{"compound": "missing O atom with N added, near the boundary of amorphous La₂O₃ on amorphous SiO₂", "system": "0.5 Å into the amorphous La2O3 from interface 1", "method": "r2SCAN", "remark": "one site in one model; a metastable level in HSE06; the same calculation in HSE06 missed its lab check", "E(+1/0) − E_V, with E_V of amorphous La₂O₃ [eV]": 1.49, "E(0/-1) − E_V, with E_V of amorphous La₂O₃ [eV]": 1.03}